Simulation summary

Compound  Symmetry  System  Theory  Remark  Result
beta-Al2O5Ti  Cmcm  -  r²SCANh  -  magnetic moment 0.0 μB per atom
BaO4Y2  Fd-3m  -  r2SCAN  -  magnetic moment 0.0 μB per atom
AgInY  Imm2  non-spin-polarized  r2SCAN  -  formation energy -0.5 eV per atom
O3PRb  Cmcm  -  an optimally tuned hybrid with spin-orbit coupling  -  calculated band gap 8.8 eV
Li3MnNb3O7  P3m1  -  r²SCAN+U  -  volume 10 Å³ per atom
CMgN2  R-3m  -  r²SCAN+rVV10  -  bulk modulus 109 GPa
InTaF3  P-3  -  r2SCAN  the magnetic order is undecided  magnetic moment 0.0 μB per atom
melilite-type Be2O7SiY2  -  -  r2SCAN  -  shear modulus 97 GPa; Young's modulus 245 GPa